DFT results

| compound | space group | case | method | remark | result |
|---|---|---|---|---|---|
| Ba2LaAg5S6 | C2/m | +1.2% biaxial strain in the (001) plane | CHGNet 0.3.0 (machine-learned potential) | - | energy relative to the unstrained cell 1.143 meV/atom; mean in-plane stress, positive in tension 0.582 GPa |
| Al2CoMn | #123 | - | GGA-PBE | - | density of states within about 0.2 eV of the Fermi level 0.670 states/eV per atom; mean Fermi velocity 2.865 10⁵ m/s; spin polarisation near the Fermi level -67.83 %; largest spin moment on one atom 1.654 μB |
| LaLuO3 | #156 | at 8 GPa | GGA-PBE | without LO-TO splitting | top optical phonon 535 cm⁻¹ |
| CsCl-type CaTl | #221 | +1.12% shear strain between [001] and [110] | r²SCAN | - | lowest optical phonon at the zone centre (negative if imaginary) 127.8 cm⁻¹ |
| KNi2O4Rb3 | #38 | -2.4% biaxial strain in the (001) plane | HSE06 | - | net moment 0.40 μB per atom |
| CoO5SrY2 | #71 | no spin | GGA-PBEsol | - | energy relative to the ferromagnetic start 529.0 meV per Co atom |
| MnPd2Pt2Ru3 | #47 | - | MACE-MPA-0 (machine-learned potential) | not the ground state | shear modulus (Hill average) 114.3 GPa; Young's modulus (Hill average) 294.9 GPa; Poisson's ratio (Hill average) 0.290; longitudinal speed of sound in a polycrystal 5.293 km/s; transverse speed of sound in a polycrystal 2.880 km/s; elastic Debye temperature 392.5 K |
| Ge6Si5Sn | #5 | - | GGA-PBEsol | - | energy of formation 0.03 eV per atom |